DFT-r2SCAN run on triclinic MgTlAlSeTe3 [P1] (remark: without LO-TO splitting) finished: maximum zone-center phonon frequency (no LO-TO splitting) = 338 1/cm
rVV10 run on orthorhombic SbF3 [Ama2], at 1 gigapascals (remark: doubtful: it relaxed to a cell whose proportions differ from the given one's by over 8%; without LO-TO splitting) finished: maximum zone-center phonon frequency (no LO-TO splitting) = 517 1/cm